Bi3Sc3Cd3SeS2 (Cm, no. 8) by BEEF-vdW → volume per atom 34 Å^3/atom
InAg3Cu (Cm, no. 8) by r2SCAN meta-GGA → D(E) averaged from about 0.4 eV below to about 0.4 eV above EF 0.276 states/eV per atom, max. Γ phonon freq. (computed cell) 160.3 cm^-1, E_mix (ref. Ag4In and Cu4In, both I4/m) 51.38 meV per atom
Pd2Au3 (I4/mmm, no. 139) by GGA-PBEsol → volume per atom 16 Å^3/atom
ScAsO3 (R3m, no. 160), on the lattice of YAsO3 by DD-RSH-CAM+SOC → computed minimum direct energy gap 6.737 eV
ordered InP0.8As0.2 (I-4m2, no. 119) by DD-r2SCANH → computed minimum direct energy gap 1.195 eV
PdRhTi4 (P4/mmm, no. 123) by HSE06 hybrid DFT → softest optical mode frequency at q = 0 (negative if unstable) 100.8 cm^-1
In3HfSc2 (P4/mmm, no. 123) by AM05+SOC → D(E) averaged from about 0.4 eV below to about 0.4 eV above EF 0.860 states/eV per atom
Al3Cu2 (P-3m1, no. 164), +1.2% shear strain between [11-20] and [0001] by PET-OMat-S (machine-learned potential) (remark: without LO-TO splitting) → highest phonon wavenumber at q = 0 (without LO–TO splitting) 344 cm^-1
TaW2B6 (R-3m), -1.5% uniaxial strain along [11-20] by r2SCAN meta-GGA → unit cell dimension a 5.281 Å, c-axis length 9.963 Å, ρ_calc 12.81 g/cm^3, average nearest-neighbour interatomic distance 1.930 Å, minimum first-shell coordination distance d_min of W 2.316 Å, maximum first-shell bond length around tungsten 2.508 Å
FeV5 (Cmmm, no. 65) by r2SCAN meta-GGA → volume per atom 13 Å^3/atom
ZrPdAl2 (Cmcm) by PET-OMat-S (machine-learned potential) → heat of formation -0.7 eV atom⁻¹
ordered Al0.25Ga0.75P0.5Sb0.5 (C2, no. 5) by HSE06 hybrid DFT → computed band-gap energy 1.6 eV
Ag3Cd (Pm-3m) by HSE12 (remark: doubtful: the k-mesh, or the interpolation on it, may be too coarse) → D(E) averaged from about 0.2 eV below to about 0.2 eV above EF 0.266 states/eV per atom, mean Fermi speed 13.23 10⁵ m/s
Sr2CaPbS4 (P2/m) by HSE06 hybrid DFT → computed minimum direct energy gap 3.260 eV
Al5P3BiSb (R3m, no. 160), +5.4% shear strain between [1-100] and [0001] by r2SCAN meta-GGA (remark: without LO-TO splitting) → highest phonon wavenumber at q = 0 (without LO–TO splitting) 442 cm^-1
TaScO4 (I4_1md, no. 109) by SCAN0 → computed minimum direct energy gap 6.140 eV
IrAgCu2 (P4/mmm) by GGA-PBEsol → softest optical mode frequency at q = 0 (negative if unstable) 89.65 cm^-1
CuLiTi4 (Cmmm, no. 65) by HSE06 hybrid DFT → volume per atom 16 Å^3/atom
MoTi2GeSi5 (C2, no. 5) by OFR2 → volume per atom 14 Å^3/atom
Ga2Rh2Ge (P-3m1, no. 164) by r2SCAN+D3(BJ)-ATM → D(E) averaged from about 0.2 eV below to about 0.2 eV above EF 0.451 states/eV per atom
TeSe3O12 (P2, no. 3), +1.5% shear strain between [001] and [010] by GGA-PBEsol → computed minimum direct energy gap 1.024 eV
Ga3B4P7 (I-4m2, no. 119), at 6 GPa by MACE-MPA-0 (machine-learned potential) (remark: without LO-TO splitting) → highest phonon wavenumber at q = 0 (without LO–TO splitting) 542 cm^-1
In2RhIr (P4/mmm, no. 123) by TM → D(E) averaged from about 0.4 eV below to about 0.4 eV above EF 0.438 states/eV per atom, E_mix (ref. RhIn and IrIn, both Pm-3m) -8.570 meV per atom
InMn2Y (R3m, no. 160) by AM05 (remark: doubtful: a missing or small moment may come from starting with too little spin, or none) → magnetic moment per atom 0.0 Bohr magnetons per atom
CuY2Mg (P4/mmm, no. 123), on the lattice of MgY2Ag by r2SCAN meta-GGA (remark: doubtful) → ρ(300 K) 50 uOhm cm
AuKRbAs (P2_1/m, no. 11), -0.75% biaxial strain in the (010) plane by GGA-PBEsol → softest optical mode frequency at q = 0 (negative if unstable) 43.22 cm^-1
ordered Mg0.5Cd0.5S0.5Te0.5 (P3m1, no. 156), +1% uniaxial strain along [0001] by HSE06 hybrid DFT → unit cell dimension a 4.345 Å, c-axis length 7.156 Å, ρ_calc 4.207 g/cm^3, average nearest-neighbour interatomic distance 2.564 Å, minimum first-shell coordination distance d_min of S 2.446 Å, maximum first-shell bond length around sulfur 2.623 Å
CsSrBiBr6 (P312), -1.6% biaxial strain in the (11-20) plane by r2SCAN+D4 → computed minimum direct energy gap 4.025 eV
Ag4H3F (I4/mmm, no. 139) by HSE06 hybrid DFT → softest optical mode frequency at q = 0 (negative if unstable) -447.1 cm^-1
δ-AuSn (P63/mmc), +2% uniaxial strain along [1-100] by SevenNet-l3i5 (machine-learned potential) → softest optical mode frequency at q = 0 (negative if unstable) 35.16 cm^-1
NiHfGe2 (P4/nmm, no. 129) by GGA-PBEsol → D(E) averaged from about 0.2 eV below to about 0.2 eV above EF 0.585 states/eV per atom, modulus of rigidity (Hill average) 75.96 GPa, isotropic Young's modulus in the Voigt–Reuss–Hill (VRH) scheme 192.7 GPa, C11 220.5 GPa, C12 86.80 GPa, C13 107.7 GPa
PtSr2O4 (Cmmm, no. 65) by rMS-RPBEl (remark: doubtful) → conduction-band effective mass 2.50 m_0